Calculated properties

Crystal	Space group	experiment	Theory	Result
ordered Ta0.5Nb0.5O2	I41/a, No. 88	-	HSE06 hybrid DFT	calculated least direct gap 1.68 eV; calculated band gap with spin-orbit coupling 1.49 eV
CdBe2Se3	Fdd2	-	r2SCAN meta-GGA	calculated least direct gap 2.90 eV
Al2Sr2SiO7	P21, No. 4	Al2Sr2SiO7 (tetragonal, P-421m): optical gap 5.72 eV (powder, host absorption edge, undoped, diffuse reflectance)	HSE06 hybrid DFT	calculated least direct gap 6.18 eV
delafossite RhCuO2	-	-	HSE06 hybrid DFT	calculated least direct gap 3.00 eV